Calculated properties

We ran transition-state theory on optB88-vdW//r2SCAN+rVV10 on H2 adsorbed on O-precovered W(110) (θ = 0.5 ML, threefold hollows, 2×1 structure) (10 Pa gas pressure, 1.13 nm² cell) (remark: not checked against measurements) and found that its log10 of the equilibrium fractional coverage by the intact molecule, ignoring reactions (250 °C) is -6.4.
We ran DD-PBE0 on HSE06 geometries on an O monovacancy neighboring Sn substituting for Si in low quartz (silica) (charge +1, spin 1/2, about C1 symmetry, nucleus: Si with 4 O at 1.60 to 1.62 Å, 3.29 Å from the atom with the most spin) (remark: this charge is never the stable one; the isotropic part lacks core polarization) and found that its isotropic ²⁹Si hyperfine coupling a is -16.0 MHz and its axial ²⁹Si hyperfine coupling b (A∥ = a + 2b) is -1.78 MHz.
When the Mn_Ti–V_O pair at a (100)-oriented 180° domain wall of tetragonal PbTiO3 (epitaxially strained to SrTiO3 along a and b, q = 0, defect sites (0.5, 0.5, 0.5) and (0.5, 0.5, 0) in the nonpolar reference cell, 1 complex per 65 Å² of DW, DW constrained to migrate as a flat plane) is calculated with r2SCAN on r2SCAN+rVV10 geometries (remark: not checked against measurements; the defect partly reverses its neighbours; the wall slides freely from some places), the highest overall climb for the wall to pass the defect (easier direction) is 0.426 eV and the highest overall climb for the wall to pass the defect (harder direction) is 0.667 eV.
We ran r2SCAN + spin-orbit coupling + Boltzmann transport with a constant mean free path on Bi2Ta3S6 (P63/mcm) (r2SCAN structure) (remark: not checked against measurements) and found that its transverse orbital magnetoresistance Δρ/ρ (averaged over three axes, with field times mean free path at 100 T nm) is 5.2 %, its transverse orbital magnetoresistance Δρ/ρ (averaged over three axes, with field times mean free path at 1000 T nm) is 78 %, its longitudinal orbital magnetoresistance Δρ/ρ (averaged over three axes, with field times mean free path at 100 T nm) is 0.24 % and its longitudinal orbital magnetoresistance Δρ/ρ (averaged over three axes, with field times mean free path at 1000 T nm) is 2.7 %.
We ran PBE0-D3(BJ) on r2SCAN+rVV10 geometries on one Ar atom in amorphous-phase HfSiO4 (at the migration bottleneck of one glass model, inside a ring with 4 Hf, 2 Si and 6 O members, centred 2.01 Å from the nearest atom before gas insertion, tightest contact 2.61 Å from guest Ar to host O) (remark: not checked against measurements; a learned potential made the glass; the top is approximate, as no saddle converged) and found that its barrier to permeation (highest point of the easiest path through the glass, relative to the free gas) is 1.55 eV and its barrier to diffusion (highest point of the easiest path through the glass, relative to the lowest site) is 1.85 eV.
When the reaction Mo(NH2)Cp2* → MoCp2* + NH2* on Mo/N-terminated β-Mo2N(001) is calculated with harmonic transition-state theory on r2SCAN+rVV10//rev-vdW-DF2 (remark: the same calculation in rev-vdW-DF2 missed its lab check on barriers), the log10 of the forward rate constant in s⁻¹ (200 °C) is 8.4, the log10 of the forward rate constant in s⁻¹ (300 °C) is 9.3, the log10 of the forward rate constant in s⁻¹ (400 °C) is 9.9 and the log10 of the backward rate constant in s⁻¹ (300 °C, per site at unit coverages) is 6.1.
We ran rev-vdW-DF2//r2SCAN+rVV10 on a neutral N atom on C's site in 4H-SiC (11-20) surface with all dangling bonds capped by H (surface cell area 1.07 nm²) (remark: r2SCAN+rVV10 missed its lab check; may include the trapping of the dopant's carrier) and found that its segregation energy from the fifth atomic layer to the top atomic layer (negative if favourable) is 0.28 eV, its segregation energy from the fifth atomic layer to the third atomic layer (negative if favourable) is 0.04 eV, its segregation energy from the fifth atomic layer to the fourth atomic layer (negative if favourable) is 0.00 eV and its segregation energy from the fifth atomic layer to the top atomic layer, with that site's H gone to the gas as ½ H2 (negative if favourable) is -1.56 eV.
When the gas-phase dissociation RhF2(NH2)⁺ → RhF(NH2)⁺ + F is calculated with ωB97M-V//ωB97X-D3(BJ) (remark: not checked against measurements; a ground state's spin is unsure), the dissociation energy at 0 K is 2.77 eV.
When the reaction Ru(tmm)(CO)3 → Ru(tmm)(CO)2* + CO* (Ru(tmm)(CO)3 = tricarbonyl(trimethylenemethane)ruthenium) at a full inhibitor layer of benzenethiol (bound by PhSH → C6H5S* + ½ H2; 2.8 per nm²) on bare TiN(100) (1.78 nm² cell) is calculated with r2SCAN+rVV10 (remark: not checked against measurements; a higher saddle may lie on the way; from a constrained structure, not a true saddle; other bonds change too), the transition-state energy (relative to the separated reactants) is 0.77 eV and the shift of the transition-state energy by the inhibitor (inhibited less uninhibited surface, each at its best site) is 1.54 eV.
When the reaction AlCl3(CO)2* + 3 H* (on O) → Al vacancy holding 3 H + AlCl3(CO)2(g) at a top Al atom (originally bonded to 3 O) on clean (0001) facet of α-Al2O3 (surface unit cell of 1.37 nm²) is calculated with RPBE//r2SCAN+rVV10 (remark: not checked against measurements; a state may be metastable; the last uptake includes an O atom's return to its site), the desorption energy of the etch product is 0.88 eV.
We ran DD-r2SCAN on Os substituting for Mg in periclase (magnesium oxide) (most favourable atomic arrangement for each defect charge) (remark: the supercell may bias an open shell's anisotropy; not checked against measurements) and found that its lowest principal value of the elastic dipole (positive if it expands the crystal) (charge +1, Fermi level at the valence band top) is 2.4 eV, its middle principal value of the elastic dipole (positive if it expands the crystal) (charge +1, Fermi level at the valence band top) is 2.4 eV and its highest principal value of the elastic dipole (positive if it expands the crystal) (charge +1, Fermi level at the valence band top) is 4.0 eV.
We ran TASK on near-interfacial V_O in an amorphous HfO2/In2O3 bilayer, both layers amorphous (6.5 Å from interface 1 in a-In2O3, coordinated by 4 In) (remark: one site in one model; the glass itself may hold the carrier; a lower structure may be missing; the same calculation in HSE06 missed its lab check) and found that its transition level above valence band of amorphous In2O3 (+2/0) is 1.97 eV.
When Cu_i at the (0001) double Shockley stacking fault (2SSF) of type (6,2) in hexagonal silicon carbide (SiC) (P6_3mc) (4H structure, stacking in Zhdanov notation toward the Si-polar face, net charge +1, ΔE = E(site) − E(most stable bulk site on the polar fault's lower-energy side)) is calculated with PBEsol on rescaled r2SCAN geometries (VASP) (remark: not checked against measurements; uncertain by about 0.01 eV from the potential step across the fault), the site energy (2.2 Å from the fault's middle towards the anion face, beside 4 C) is 0.048 eV and the site energy (4.7 Å from the fault's middle towards the anion face, beside 4 C) is 0.006 eV.
We ran HSE on Nb on Hf's site next to a vacancy of O in monoclinic HfO2 (P21/c) (on the O site with 3 Hf neighbours at a mean 2.08 Å, net spin 1 μB at charge -2 and 2 μB at charge -3, in a metastable form at charge -2) (remark: a lower electronic state was found; the spin is unsure; such energies were too low in their lab check) and found that its vertical photoionization energy (electron release from charge -3) is 1.18 eV.
When SiMe4 adsorbed on Si(100)-(2×1), with one OH and one H on each dimer, and every OH on the same side of the row (molecular adsorption, coverage 0.85 nm⁻²) is calculated with r2SCAN+rVV10 (remark: not checked against measurements), the adsorption energy (negative if bound) is -0.39 eV.
We ran r2SCAN+rVV10 on a 4-atom Au cluster on Rh(111) (unreacted with the surface) (remark: this method missed its lab check; a larger cell may hold a lower, longer shape; the slab's magnetism may be an artefact) and found that its energy of the heaped or upright form less the flat-lying form is 0.67 eV.
When gaseous CH3F (10 Pa diluted in 100 Pa N2) is calculated with unimolecular rate theory on CCSD(T)//PBE0-D3(BJ) (remark: the same calculation in ωB97M-V missed its lab check on main-group rates), the log10 of the total one-step unimolecular decomposition rate in s⁻¹ (100 °C) is -43.5, the log10 of the total one-step unimolecular decomposition rate in s⁻¹ (200 °C) is -31.6, the log10 of the total one-step unimolecular decomposition rate in s⁻¹ (300 °C) is -23.9 and the log10 of the total one-step unimolecular decomposition rate in s⁻¹ (400 °C) is -18.5.
When a Zn atom (bonded to 5 O; 3.81 Å from the defect) at an O vacancy holding one H (charge -1; as H on metal; the missing O was bonded to 2 Ga and 1 Zn; nearest metals Ga at 1.8 Å, Zn at 2.0 Å, Ga at 2.4 Å, Zn at 2.5 Å and Zn at 3.1 Å) in amorphous In-Ga-Zn-O (In:Ga:Zn = 1:3:6) is calculated with r²SCAN (remark: not checked against measurements; a learned potential made the glass; it may ionize in a larger cell; metals trap two of the electrons, and in HSE06 such forms are almost never as stable as charge +1; without the cell's charged background, about 0.2 eV higher per unit of positive charge; with the core hole its sign may differ), the initial-state Zn 1s binding-energy shift (relative to its element's mean in the defect-free film) is -0.07 eV and the initial-state Zn 1s binding-energy shift (relative to the same atom without the defect) is -0.03 eV.
We ran r2SCAN+rVV10 on the reaction NH2(surface) + 1/2 Cl2(g) → Cl(surface) + 1/2 N2(g) + H2(g) on (0001) surface of β-Si3N4 bearing 6.0 NH2 and 6.0 NH per nm², after 4.0 NH2 per nm² were replaced by Cl (surface unit cell of 1.50 nm²) (remark: not checked against measurements) and found that its mean reaction energy (from zero up to this coverage) is -0.38 eV.
When the gas-phase reaction Ga(NEt2) → GaH + EtN=CHMe is calculated with transition-state theory on ωB97M-V//PBE0-D3(BJ) (remark: not checked against measurements; the saddle lies below the separated products), the log10 of the high-pressure rate constant in s⁻¹ (200 °C) is -0.9, the log10 of the high-pressure rate constant in s⁻¹ (300 °C) is 1.7 and the log10 of the high-pressure rate constant in s⁻¹ (400 °C) is 3.6.
We ran BEEF-vdW on rev-vdW-DF2 geometries on an ordered monolayer of the alcohol C18H38O (R-OH → RO* + ½ H2, R = octadecyl) on bare Cu(111) surface (remark: this kind of calculation missed its lab check) and found that its packing density with the lowest energy per molecule (out of 3.64, 4.55 and 5.21) is 3.64 molecules/nm².
We ran r²SCAN on magnesium-doped InP (F-43m) with a dopant concentration of 7.3×10²⁰ atoms/cm³ (3.7% of the indium replaced) (periodic neutral dopants, pristine r2SCAN+rVV10 cell) (remark: not checked against measurements) and found that its change from spin-orbit coupling in the Fermi level's depth in the band (undoped host with as many holes in rigid bands) is 0.027 eV.
We ran ωB97M-V//r2SCAN+rVV10 on Mo(CO)6 adsorbed on AlN(0001) slab in which three of every four top aluminum atoms carry NH2 and the fourth carries NH3 (1.00 nm² surface unit cell) (remark: not checked against measurements; the polar slab has an unscreened field) and found that its molecular adsorption energy (negative if bound) is -0.51 eV.
When the gas-phase ion-pair formation e⁻ + Se(tBu)Cl → SeCl⁻ + tBu⁺ + e⁻ is calculated with PBE0-D3(BJ)//ωB97X-D3(BJ) (remark: not checked against measurements), the thermochemical threshold energy at 0 K is 6.83 eV.